First-principles data

[PET-OMat-S (machine-learned potential)] InAgCu₆Ni₄Sn₄ (C2/m) (remark: doubtful: the cell and its end members may not have kept one structure): ΔE_mix vs. R3̄m AgCu₃Ni₂Sn₂ and R3̄m InCu₃Ni₂Sn₂ = 17.02 meV atom⁻¹